Simulation summary

compound & symmetry & case & method & result \\
\hline
intermetallic Hf$_2$MnRh & P4/mmm & - & LDA & softest optical mode frequency at q = 0 (negative if unstable) 86.34 1/cm \\
intermetallic BaIn$_2$ & P6/mmm & - & PET-OMAD-S (machine-learned potential) & softest optical mode frequency at q = 0 (negative if unstable) 20.98 1/cm \\
intermetallic PuRh$_3$ & Pm-3m & - & LDA & softest optical mode frequency at q = 0 (negative if unstable) 99.57 1/cm \\
calcium zinc tungsten oxide (Ca$_2$ZnWO$_6$) & I4/m & - & MACE-MPA-0 (machine-learned potential) & softest optical mode frequency at q = 0 (negative if unstable) -148.4 1/cm \\
C3H6Cl6Si3 & P-1 & at 0.5 GPa & rVV10 & softest optical mode frequency at q = 0 (negative if unstable) 45.53 1/cm \\
BeCu$_2$GeTe$_4$ & I-4 & - & PET-OMAD-S+D3(BJ) (machine-learned potential) & softest optical mode frequency at q = 0 (negative if unstable) 54.12 1/cm \\
uranium borocarbide & Cmcm & +1.6% biaxial strain in the (001) plane & r2SCAN & softest optical mode frequency at q = 0 (negative if unstable) 125.2 1/cm \\
CoPtCuAl5 & P4mm & - & PET-OMat-S (machine-learned potential) & softest optical mode frequency at q = 0 (negative if unstable) 59.69 1/cm \\
lead zinc selenide (PbZnSe$_2$) & Pmc2$_1$ & - & MACE-MPA-0 (machine-learned potential) & softest optical mode frequency at q = 0 (negative if unstable) 22.95 1/cm \\
lithium scandium ruthenium oxide Li2ScRuO6 & Fm-3m & - & MACE-MPA-0 (machine-learned potential) & softest optical mode frequency at q = 0 (negative if unstable) -246.2 1/cm \\
RuFe2Al3 & P4/mmm & - & SevenNet-l3i5 (machine-learned potential) & softest optical mode frequency at q = 0 (negative if unstable) 120.5 1/cm \\
Ag4TeSe5 & I4/m & - & MACE-MPA-0 (machine-learned potential) & softest optical mode frequency at q = 0 (negative if unstable) 49.86 1/cm \\
intermetallic BaPtPb & P2$_1$3 & - & PET-MAD-S 1.6 (machine-learned potential) & softest optical mode frequency at q = 0 (negative if unstable) 29.37 1/cm \\
CoPTe & P213 & - & PBEsol & softest optical mode frequency at q = 0 (negative if unstable) 116.7 1/cm; n$_e$ − n$_o$ 0.000 \\
In$_3$B$_2$As$_2$Sb$_3$ & Cm & - & PET-OMAD-S (machine-learned potential) & softest optical mode frequency at q = 0 (negative if unstable) 38.07 1/cm \\
intermetallic ScMn$_3$Pt$_{12}$ & P4/mmm & - & MACE-MPA-0 (machine-learned potential) & softest optical mode frequency at q = 0 (negative if unstable) 49.56 1/cm \\